DFT results

Q: What does DFT (r2SCAN) give for the (101) surface plane of BaMo3O10 (barium trimolybdate) in P2_1/c?
A: The surface energy is 0.35 J/m².

Q: What does DFT (r2SCAN) give for RaAg2Au4 in Pnma?
A: The net magnetic moment is 0.00 μB per atom.

Task: estimate the DFT (r2SCAN) result for ZrTiWMn3 in P6_3mc.
Answer: shear modulus 75 GPa and Young's modulus 187 GPa

Q: What does DFT (r2SCAN) give for NaCaY2Mn2Zr2O12 in P1?
A: The largest atomic moment is 3.09 μB, the magnetisation is 0.35 T, the size of the spin polarisation at Fermi level is 100 % and the lead of parallel spins over the best other order is 37.6 meV per magnetic atom.

Task: estimate the DFT (r2SCAN) result for Ti3NbGe2 in I4mm.
Answer: theoretical band gap 0.00 eV

Q: What does DFT (r2SCAN) give for Zn3InN3 in Pmn2_1?
A: The density is 6.55 g/cm³, the energy above competing phases is 57 meV/atom, the cohesive energy is 3.02 eV/atom and the states at Fermi level is 0.01 per eV per atom.

Task: estimate the r²SCAN+rVV10 result for K3Mn5Al2O14 in Cm.
Answer: formation energy -2.38 eV per atom

Task: estimate the diffusion Monte Carlo on cohesion (with LDA's fixed nodes) result for SiSeBr2 in Pna2_1.
Answer: cohesive energy by diffusion Monte Carlo 3.31 eV per atom

Task: estimate the DFT (r2SCAN) result for Zn2Os2O7 in I4_122.
Answer: formation energy -1.19 eV per atom

Task: estimate the DFT (r2SCAN) result for Ba4SnIr2O12 in R-3m (remark: the magnetic order is undecided).
Answer: net magnetic moment 0.00 μB per atom

Q: What does DFT (r2SCAN) give for Ta9W3Fe14 in R3m?
A: The largest atomic moment is 2.62 μB, the magnetisation is 0.01 T, the size of the spin polarisation at Fermi level is 2 % and the lead of parallel spins over the best other order is -23 meV per magnetic atom.

Q: What does DFT (r2SCAN) give for WFeC in Pnma (remark: the magnetic order is undecided)?
A: The net magnetic moment is 0.00 μB per atom.

Task: estimate the DFT (r2SCAN) result for Na2AgNiF6 in P2_1/c.
Answer: formation energy -2.27 eV per atom

Task: estimate the DFT (r2SCAN) result for Ba2Y2S5 in Pbam.
Answer: formation energy -2.41 eV per atom

Task: estimate the DFT (r2SCAN) result for Ti3RuGa2Ge3 in Amm2.
Answer: volume 15.8 Å³ per atom

Q: What does GW (G₀W₀@r²SCAN) give for Si5O(PO4)6 (silicon oxide phosphate) in R-3 (start: r²SCAN)?
A: The theoretical band gap is 9.77 eV.

Q: What does DFT (r2SCAN) give for VCrMn4Co6B6 in Pm?
A: The volume is 9.3 Å³ per atom.

Q: What does DFT (r2SCAN) give for Fe3As in P6_3/mmc?
A: The shear modulus is 47 GPa and the Young's modulus is 126 GPa.

Task: estimate the DFT (r2SCAN) result for Co2Ga2Al in P-3m1.
Answer: volume 13.4 Å³ per atom

Task: estimate the DFT (r2SCAN) result for the (103) In2SnTe surface in Pmma.
Answer: work function 4.13 eV

Q: What does r²SCAN+U give for NiSc3O6 in R-3?
A: The density is 4.27 g/cm³ and the energy above competing phases is 31 meV/atom.

Q: What does DFT (r2SCAN) give for Ga2Ge3N4 in P2_1?
A: The net magnetic moment is 0.00 μB per atom.

Task: estimate the r²SCAN+rVV10 result for CuHfSnO5 in P1.
Answer: volume 11.7 Å³ per atom

Q: What does r²SCANh give for CaY3H6 in R-3m?
A: The mass that the first step gives off as H2 is 1.93 %.

Q: What does r²SCAN+rVV10 give for TiCu4As2P2 in P-3m1?
A: The net magnetic moment is 0.00 μB per atom.

Task: estimate the DD-RSH-CAM with spin-orbit coupling result for MgSe (magnesium selenide) in Pm-3n.
Answer: theoretical excess of the least direct gap over the band gap by DD-RSH-CAM 0.00 eV

Task: estimate the DFT (r2SCAN) result for Sc2Ag3Sb3 in R3c.
Answer: formation energy -0.47 eV per atom

Task: estimate the r²SCAN+rVV10 result for Zn3TeSe2O4 in P2_1/c.
Answer: formation energy -1.15 eV per atom

Task: estimate the DFT (r2SCAN) result for Sc5Ge2 in C2/c.
Answer: density 4.03 g/cm³, energy above competing phases 59 meV/atom, cohesive energy 4.63 eV/atom and states at Fermi level 0.58 per eV per atom

Q: What does DFT (r2SCAN) give for NbCr4Al8 in I4/mmm?
A: The largest atomic moment is 2.54 μB, the magnetisation is 0.00 T, the size of the spin polarisation at Fermi level is 0.00 % and the lead of parallel spins over the best other order is -229 meV per magnetic atom.

Q: What does r²SCAN+rVV10 give for RuIr2O7 in P2_1/c?
A: The net magnetic moment is 0.00 μB per atom.

Q: What does r²SCAN+rVV10 give for Br2O5 (bromine(V) oxide) in P2_1/c?
A: The bulk modulus is 17 GPa.